According to optB88-vdW//rev-vdW-DF2, the reaction Mo(acac)3(g) + 9 HCOOH(g) → Mo(s) + 24 CO(g) + 39/2 H2(g) (acac: acetylacetonate) (remark: this method missed its lab check, putting depositions too far uphill) has an electronic contribution to the reaction energy of 31.16 eV, a reaction Gibbs energy at 200 °C with all gaseous species at partial pressures of 1 bar of 3.53 eV, a reaction Gibbs energy at 300 °C with all gaseous species at partial pressures of 1 bar of -1.14 eV and a reaction Gibbs energy at 400 °C with all gaseous species at partial pressures of 1 bar of -5.82 eV. According to r2SCAN+rVV10//rev-vdW-DF2, the reaction Ir(C2H4)2(acac)(g) + 7 HCOOH(g) → Ir(s) + 16 CO(g) + 29/2 H2(g) (acac: acetylacetonate) (remark: this method missed its lab check, putting depositions too far uphill) has an electronic contribution to the reaction energy of 21.73 eV, a reaction Gibbs energy at 200 °C with all gaseous species at partial pressures of 1 bar of 3.23 eV, a reaction Gibbs energy at 300 °C with all gaseous species at partial pressures of 1 bar of 0.15 eV and a reaction Gibbs energy at 400 °C with all gaseous species at partial pressures of 1 bar of -2.95 eV. According to r2SCAN+rVV10//rev-vdW-DF2, the reaction 3 MoO2Br2(g) + 4 SiHCl3(g) + 4 H2(g) → MoSi2(s) + 2 MoOBr3(g) + 2 SiCl4(g) + 4 HCl(g) + 4 H2O(g) (remark: this method missed its lab check, putting depositions too far uphill) has an electronic contribution to the reaction energy of 1.52 eV, a reaction Gibbs energy at 200 °C with all gaseous species at partial pressures of 1 bar of 1.33 eV, a reaction Gibbs energy at 300 °C with all gaseous species at partial pressures of 1 bar of 1.15 eV and a reaction Gibbs energy at 400 °C with all gaseous species at partial pressures of 1 bar of 0.98 eV. At the r2SCAN+rVV10//rev-vdW-DF2 level, the reaction Rh(C2H4)2(acac)(g) + 47/2 H2O2(g) → Rh(s) + 9 CO2(g) + 31 H2O(g) (acac: acetylacetonate) (remark: this method missed its lab check, putting depositions too far uphill) shows an electronic contribution to the reaction energy of -75.53 eV, a reaction Gibbs energy at 200 °C with all gaseous species at partial pressures of 1 bar of -86.03 eV, a reaction Gibbs energy at 300 °C with all gaseous species at partial pressures of 1 bar of -88.10 eV and a reaction Gibbs energy at 400 °C with all gaseous species at partial pressures of 1 bar of -90.11 eV. At the optB88-vdW//rev-vdW-DF2 level, the conversion of Ni(CH2CHCH2)2(g) + Si2H6(g) into NiSi2(s) + 2 CH3CHCH2(g) + 2 H2(g) (remark: this method missed its lab check, putting depositions too far uphill) shows an electronic contribution to the reaction energy of -2.91 eV, a reaction Gibbs energy at 200 °C with all gaseous species at partial pressures of 1 bar of -3.98 eV, a reaction Gibbs energy at 300 °C with all gaseous species at partial pressures of 1 bar of -4.21 eV and a reaction Gibbs energy at 400 °C with all gaseous species at partial pressures of 1 bar of -4.45 eV. According to r2SCAN+rVV10//rev-vdW-DF2, the reaction Ti(N(CH3)2)4(g) + 1/2 [AlCl3]2(g) + 3/2 H2(g) → TiAl(s) + 2 HN(CH3)2(g) + 2 CH3NCH2(g) + 3 HCl(g) (remark: this method missed its lab check, putting depositions too far uphill) has an electronic contribution to the reaction energy of 7.45 eV, a reaction Gibbs energy at 200 °C with all gaseous species at partial pressures of 1 bar of 4.46 eV, a reaction Gibbs energy at 300 °C with all gaseous species at partial pressures of 1 bar of 3.87 eV and a reaction Gibbs energy at 400 °C with all gaseous species at partial pressures of 1 bar of 3.28 eV. According to RPBE//rev-vdW-DF2, the reaction [RuF5]2(g) + 11/2 SiH4(g) → Ru2Si3(s) + 5/2 SiF4(g) + 11 H2(g) (remark: this method missed its lab check, putting depositions too far uphill) has an electronic contribution to the reaction energy of -21.64 eV, a reaction Gibbs energy at 200 °C with all gaseous species at partial pressures of 1 bar of -25.40 eV, a reaction Gibbs energy at 300 °C with all gaseous species at partial pressures of 1 bar of -26.11 eV and a reaction Gibbs energy at 400 °C with all gaseous species at partial pressures of 1 bar of -26.85 eV. According to rev-vdW-DF2, the reaction Ru(Me-amd)2(CO)2(g) + 3 HCHO(g) → Ru(s) + 2 C2H4(g) + 4 HCN(g) + 5 CO(g) + 6 H2(g) (Me-amd: N,N'-dimethylacetamidinate) (remark: this method missed its lab check, putting depositions too far uphill) has an electronic contribution to the reaction energy of 11.15 eV, a reaction Gibbs energy at 200 °C with all gaseous species at partial pressures of 1 bar of 0.76 eV, a reaction Gibbs energy at 300 °C with all gaseous species at partial pressures of 1 bar of -1.04 eV and a reaction Gibbs energy at 400 °C with all gaseous species at partial pressures of 1 bar of -2.85 eV. At the rev-vdW-DF2 level, the reaction 1.321 TaSi2(s) + TaI5(g) → 0.4643 Ta5Si3(s) + 5/4 SiI4(g) (remark: this method missed its lab check, putting depositions too far uphill) shows an electronic contribution to the reaction energy of -0.09 eV, a reaction Gibbs energy at 200 °C with all gaseous species at partial pressures of 1 bar of -0.26 eV, a reaction Gibbs energy at 300 °C with all gaseous species at partial pressures of 1 bar of -0.30 eV and a reaction Gibbs energy at 400 °C with all gaseous species at partial pressures of 1 bar of -0.33 eV. At the RPBE//rev-vdW-DF2 level, the overall reaction W(CH3)6 (g) → W (s) + 6 CH3 (g) (remark: this method missed its lab check, putting depositions too far uphill) shows an electronic contribution to the reaction energy of 6.42 eV, a reaction Gibbs energy at 200 °C with all gaseous species at partial pressures of 1 bar of 2.11 eV, a reaction Gibbs energy at 300 °C with all gaseous species at partial pressures of 1 bar of 1.33 eV and a reaction Gibbs energy at 400 °C with all gaseous species at partial pressures of 1 bar of 0.56 eV. According to r2SCAN+rVV10//rev-vdW-DF2, the reaction Ni(CH2CHCH2)Cp(g) + 1/2 Si2H6(g) → NiSi(s) + 8/5 CpH(g) + 17/10 H2(g) (remark: this method missed its lab check, putting depositions too far uphill) has an electronic contribution to the reaction energy of -1.30 eV, a reaction Gibbs energy at 200 °C with all gaseous species at partial pressures of 1 bar of -2.37 eV, a reaction Gibbs energy at 300 °C with all gaseous species at partial pressures of 1 bar of -2.57 eV and a reaction Gibbs energy at 400 °C with all gaseous species at partial pressures of 1 bar of -2.77 eV. At the r2SCAN+rVV10//rev-vdW-DF2 level, the reaction Ir(acac)(CO)2(g) + Al(C2H5)3(g) → IrAl(s) + CH3C(O)CHCCH2(g) + 3 C2H4(g) + 2 CO(g) + H2(g) + H2O(g) (acac: acetylacetonate) (remark: this method missed its lab check, putting depositions too far uphill) shows an electronic contribution to the reaction energy of 4.18 eV, a reaction Gibbs energy at 200 °C with all gaseous species at partial pressures of 1 bar of -0.47 eV, a reaction Gibbs energy at 300 °C with all gaseous species at partial pressures of 1 bar of -1.32 eV and a reaction Gibbs energy at 400 °C with all gaseous species at partial pressures of 1 bar of -2.16 eV. At the optB88-vdW//rev-vdW-DF2 level, the reaction Ru(acac)2(CO)2(g) + AlCl3(g) + 5/2 H2(g) → RuAl(s) + 2 CH3CCC(CH3)O(g) + 2 CO(g) + 3 HCl(g) + 2 H2O(g) (acac: acetylacetonate) (remark: this method missed its lab check, putting depositions too far uphill) shows an electronic contribution to the reaction energy of 8.14 eV, a reaction Gibbs energy at 200 °C with all gaseous species at partial pressures of 1 bar of 4.10 eV, a reaction Gibbs energy at 300 °C with all gaseous species at partial pressures of 1 bar of 3.29 eV and a reaction Gibbs energy at 400 °C with all gaseous species at partial pressures of 1 bar of 2.49 eV. At the r2SCAN+rVV10//rev-vdW-DF2 level, the reaction Ru(dmbd)(CO)3(g) → Ru(s) + 5 C(s) + 3/2 CO2(g) + 5/2 CH4(g) (dmbd: 2,3-dimethylbutadiene) (remark: this method missed its lab check, putting depositions too far uphill) shows an electronic contribution to the reaction energy of -3.36 eV, a reaction Gibbs energy at 200 °C with all gaseous species at partial pressures of 1 bar of -5.02 eV, a reaction Gibbs energy at 300 °C with all gaseous species at partial pressures of 1 bar of -5.33 eV and a reaction Gibbs energy at 400 °C with all gaseous species at partial pressures of 1 bar of -5.63 eV. At the rev-vdW-DF2 level, the reaction 1/2 [Cu(iPr-amd)]2(g) + 3/2 [AlI3]2(g) + 11/2 H2(g) → CuAl2(s) + AlH2(iPr-amd)(g) + 9 HI(g) (iPr-amd: N,N'-diisopropylacetamidinate) (remark: this method missed its lab check, putting depositions too far uphill) shows an electronic contribution to the reaction energy of 8.00 eV, a reaction Gibbs energy at 200 °C with all gaseous species at partial pressures of 1 bar of 5.56 eV, a reaction Gibbs energy at 300 °C with all gaseous species at partial pressures of 1 bar of 5.12 eV and a reaction Gibbs energy at 400 °C with all gaseous species at partial pressures of 1 bar of 4.69 eV. According to optB88-vdW//rev-vdW-DF2, the reaction CoCp(CO)2(g) + AlI3(g) + 5/2 H2(g) → CoAl(s) + CH3CHCH2(g) + C2H4(g) + 2 CO(g) + 3/2 I2(g) (remark: this method missed its lab check, putting depositions too far uphill) has an electronic contribution to the reaction energy of 2.48 eV, a reaction Gibbs energy at 200 °C with all gaseous species at partial pressures of 1 bar of 1.82 eV, a reaction Gibbs energy at 300 °C with all gaseous species at partial pressures of 1 bar of 1.63 eV and a reaction Gibbs energy at 400 °C with all gaseous species at partial pressures of 1 bar of 1.45 eV. At the optB88-vdW//rev-vdW-DF2 level, the reaction TaBr5(g) + 9 SiH2I2(g) → TaSi2(s) + 9/2 SiI4(g) + 5/2 SiBr2(g) + 9 H2(g) (remark: this method missed its lab check, putting depositions too far uphill) shows an electronic contribution to the reaction energy of 2.20 eV, a reaction Gibbs energy at 200 °C with all gaseous species at partial pressures of 1 bar of -0.87 eV, a reaction Gibbs energy at 300 °C with all gaseous species at partial pressures of 1 bar of -1.43 eV and a reaction Gibbs energy at 400 °C with all gaseous species at partial pressures of 1 bar of -2.01 eV. According to rev-vdW-DF2, the reaction 1/2 Co2(CO)8(g) + 6 SiH2Cl2(g) → CoSi2(s) + 4 SiHCl3(g) + 4 CO(g) + 4 H2(g) (remark: this method missed its lab check, putting depositions too far uphill) has an electronic contribution to the reaction energy of 1.29 eV, a reaction Gibbs energy at 200 °C with all gaseous species at partial pressures of 1 bar of -2.17 eV, a reaction Gibbs energy at 300 °C with all gaseous species at partial pressures of 1 bar of -2.81 eV and a reaction Gibbs energy at 400 °C with all gaseous species at partial pressures of 1 bar of -3.45 eV. According to optB88-vdW//rev-vdW-DF2, the reaction Mo(s) + MoBr4(g) → 2 MoBr2(s) (remark: this method missed its lab check, putting depositions too far uphill) has an electronic contribution to the reaction energy of -2.76 eV, a reaction Gibbs energy at 200 °C with all gaseous species at partial pressures of 1 bar of -1.55 eV, a reaction Gibbs energy at 300 °C with all gaseous species at partial pressures of 1 bar of -1.31 eV and a reaction Gibbs energy at 400 °C with all gaseous species at partial pressures of 1 bar of -1.08 eV. At the r2SCAN+rVV10//rev-vdW-DF2 level, the reaction 3 MoOCl4(g) + SiCl4(g) + 11 H2(g) → Mo3Si(s) + 16 HCl(g) + 3 H2O(g) (remark: this method missed its lab check, putting depositions too far uphill) shows an electronic contribution to the reaction energy of 3.84 eV, a reaction Gibbs energy at 200 °C with all gaseous species at partial pressures of 1 bar of 1.13 eV, a reaction Gibbs energy at 300 °C with all gaseous species at partial pressures of 1 bar of 0.45 eV and a reaction Gibbs energy at 400 °C with all gaseous species at partial pressures of 1 bar of -0.21 eV. According to RPBE//rev-vdW-DF2, the reaction NbH3Cp2(g) + 2 SiHCl3(g) + 11/6 H2(g) → NbSi2(s) + CpH(g) + 5/3 CH3CCH(g) + 6 HCl(g) (remark: this method missed its lab check, putting depositions too far uphill) has an electronic contribution to the reaction energy of 5.24 eV, a reaction Gibbs energy at 200 °C with all gaseous species at partial pressures of 1 bar of 2.32 eV, a reaction Gibbs energy at 300 °C with all gaseous species at partial pressures of 1 bar of 1.71 eV and a reaction Gibbs energy at 400 °C with all gaseous species at partial pressures of 1 bar of 1.11 eV. At the RPBE//rev-vdW-DF2 level, the reaction Ru(acac)3(g) + 6 Al(CH3CH(CH2)CH3)3(g) → RuAl6(s) + Hacac(g) + 2 CH3CHCHC(CH3)O(g) + 18 CH3C(CH2)CH3(g) + 11/2 H2(g) + 2 H2O(g) (Hacac: acetylacetone (enol), acac: acetylacetonate) (remark: this method missed its lab check, putting depositions too far uphill) shows an electronic contribution to the reaction energy of 4.11 eV, a reaction Gibbs energy at 200 °C with all gaseous species at partial pressures of 1 bar of -13.84 eV, a reaction Gibbs energy at 300 °C with all gaseous species at partial pressures of 1 bar of -17.13 eV and a reaction Gibbs energy at 400 °C with all gaseous species at partial pressures of 1 bar of -20.42 eV. At the rev-vdW-DF2 level, the reaction Co(Me-amd)2(g) + SiHCl3(g) → CoSi(s) + 2 CH3NCNCH3(g) + C2H4(g) + 3 HCl(g) (Me-amd: N,N'-dimethylacetamidinate) (remark: this method missed its lab check, putting depositions too far uphill) shows an electronic contribution to the reaction energy of 3.38 eV, a reaction Gibbs energy at 200 °C with all gaseous species at partial pressures of 1 bar of 0.29 eV, a reaction Gibbs energy at 300 °C with all gaseous species at partial pressures of 1 bar of -0.28 eV and a reaction Gibbs energy at 400 °C with all gaseous species at partial pressures of 1 bar of -0.85 eV. According to rev-vdW-DF2, the reaction 1/3 Rh(s) + CH3CH2I(g) → 1/3 RhI3(s) + 3/4 C(s) + 5/4 CH4(g) (remark: not checked against measurements) has an electronic contribution to the reaction energy of -1.23 eV, a reaction Gibbs energy at 200 °C with all gaseous species at partial pressures of 1 bar of -1.23 eV, a reaction Gibbs energy at 300 °C with all gaseous species at partial pressures of 1 bar of -1.22 eV and a reaction Gibbs energy at 400 °C with all gaseous species at partial pressures of 1 bar of -1.21 eV. At the r2SCAN+rVV10//rev-vdW-DF2 level, the reaction 3 Rh(acac)3(g) + 4 SiH4(g) → Rh3Si4(s) + 9 CH3CCH(g) + 63/8 CH2CO(g) + 9/4 CO2(g) + 8 H2(g) + 45/8 H2O(g) (acac: acetylacetonate) (remark: this method missed its lab check, putting depositions too far uphill) shows an electronic contribution to the reaction energy of 24.98 eV, a reaction Gibbs energy at 200 °C with all gaseous species at partial pressures of 1 bar of 3.06 eV, a reaction Gibbs energy at 300 °C with all gaseous species at partial pressures of 1 bar of -1.01 eV and a reaction Gibbs energy at 400 °C with all gaseous species at partial pressures of 1 bar of -5.08 eV. According to r2SCAN+rVV10//rev-vdW-DF2, the reaction RhH(PF3)4(g) + 2 Al(CH3)2Cl(g) → RhAl(s) + Al(CH3)Cl2(g) + 4 PF3(g) + 2 CH3(g) + CH4(g) (remark: this method missed its lab check, putting depositions too far uphill) has an electronic contribution to the reaction energy of 3.16 eV, a reaction Gibbs energy at 200 °C with all gaseous species at partial pressures of 1 bar of -0.49 eV, a reaction Gibbs energy at 300 °C with all gaseous species at partial pressures of 1 bar of -1.17 eV and a reaction Gibbs energy at 400 °C with all gaseous species at partial pressures of 1 bar of -1.84 eV. According to RPBE//rev-vdW-DF2, the reaction Rh(C2H4)2(acac)(g) → Rh(s) + 17/4 C(s) + CO2(g) + 15/4 CH4(g) (acac: acetylacetonate) (remark: this method missed its lab check, putting depositions too far uphill) has an electronic contribution to the reaction energy of -3.81 eV, a reaction Gibbs energy at 200 °C with all gaseous species at partial pressures of 1 bar of -6.25 eV, a reaction Gibbs energy at 300 °C with all gaseous species at partial pressures of 1 bar of -6.71 eV and a reaction Gibbs energy at 400 °C with all gaseous species at partial pressures of 1 bar of -7.15 eV. According to rev-vdW-DF2, the reaction TaCp(CO)4(g) + 3 Al(C2H5)3(g) → Al3Ta(s) + CpH(g) + 9 C2H4(g) + 4 CO(g) + 4 H2(g) (remark: this method missed its lab check, putting depositions too far uphill) has an electronic contribution to the reaction energy of 10.74 eV, a reaction Gibbs energy at 200 °C with all gaseous species at partial pressures of 1 bar of 0.53 eV, a reaction Gibbs energy at 300 °C with all gaseous species at partial pressures of 1 bar of -1.30 eV and a reaction Gibbs energy at 400 °C with all gaseous species at partial pressures of 1 bar of -3.11 eV. At the rev-vdW-DF2 level, the reaction 20/3 Al3Sc(s) + Sc(acac)3(g) → 5 Al4C3(s) + 2 Sc2O3(s) + 11/3 ScH2(s) + 41/6 H2(g) (acac: acetylacetonate) (remark: this method missed its lab check, putting depositions too far uphill) shows an electronic contribution to the reaction energy of -19.54 eV, a reaction Gibbs energy at 200 °C with all gaseous species at partial pressures of 1 bar of -23.54 eV, a reaction Gibbs energy at 300 °C with all gaseous species at partial pressures of 1 bar of -23.83 eV and a reaction Gibbs energy at 400 °C with all gaseous species at partial pressures of 1 bar of -24.15 eV. According to optB88-vdW//rev-vdW-DF2, the reaction 17/2 CoSi2(s) + Co(CH2CHCH2)(CO)3(g) → 19/2 CoSi(s) + 3/2 SiO2(s) + 6 SiC(s) + 5/2 H2(g) (remark: this method missed its lab check, putting depositions too far uphill) has an electronic contribution to the reaction energy of -12.02 eV, a reaction Gibbs energy at 200 °C with all gaseous species at partial pressures of 1 bar of -12.09 eV, a reaction Gibbs energy at 300 °C with all gaseous species at partial pressures of 1 bar of -12.01 eV and a reaction Gibbs energy at 400 °C with all gaseous species at partial pressures of 1 bar of -11.93 eV. According to rev-vdW-DF2, the reaction 5 Ta((CH3)3CN)(N(CH3)2)3(g) + 29/2 Si2Cl6(g) → Ta5Si3(s) + 5 CH3C(CH2)CH3(g) + 10 CH3NCH2(g) + 26 SiCl2(g) + 10 HCN(g) + 35 HCl(g) (remark: this method missed its lab check, putting depositions too far uphill) has an electronic contribution to the reaction energy of 99.13 eV, a reaction Gibbs energy at 200 °C with all gaseous species at partial pressures of 1 bar of 42.53 eV, a reaction Gibbs energy at 300 °C with all gaseous species at partial pressures of 1 bar of 32.23 eV and a reaction Gibbs energy at 400 °C with all gaseous species at partial pressures of 1 bar of 21.97 eV. At the optB88-vdW//rev-vdW-DF2 level, the reaction PtF6(g) + 3 SiH3CH3(g) → PtSi(s) + 2 SiF3CH3(g) + 9/2 H2(g) + CH3(g) (remark: this method missed its lab check, putting depositions too far uphill) shows an electronic contribution to the reaction energy of -15.98 eV, a reaction Gibbs energy at 200 °C with all gaseous species at partial pressures of 1 bar of -18.01 eV, a reaction Gibbs energy at 300 °C with all gaseous species at partial pressures of 1 bar of -18.39 eV and a reaction Gibbs energy at 400 °C with all gaseous species at partial pressures of 1 bar of -18.77 eV.